mBEEF predicts that LiAgCrO4 [I-4, tetragonal] has a conduction-band effective mass of 2.10 m0.
BEEF-vdW predicts that C6H2B2Cl2Se4 [P-1] (-1% biaxial strain in the (001) plane) has a conduction-band effective mass of 1.20 m0.
LDA gives demicheleite-(Br) (BiSBr) [Pnma] (+2.4% biaxial strain in the (010) plane) a conduction-band effective mass of 0.37 m0.
vdW-DF2 gives orthorhombic perovskite potassium niobate (2.5 GPa) a conduction-band effective mass of 0.52 m0.
WC gives CsK2AsO4 [I-42m, tetragonal] a conduction-band effective mass of 0.43 m0.
r²SCAN predicts that Au2ZnGeSe4 [Pmn21, orthorhombic] has a conduction-band effective mass of 0.35 m0.
PBEsol gives CaK2Se2 [P-3m1] (-0.8% biaxial strain in the (10-10) plane) a conduction-band effective mass of 0.25 m0.
SOGGA gives SrNiF4 [Cmcm, orthorhombic] (remark: doubtful) a conduction-band effective mass of 1.53 m0.